{"formula": "YPd5Se", "sg": "P4/mmm", "xc": "GGA-PBEsol", "volume per atom [Å^3/atom]": 16.8}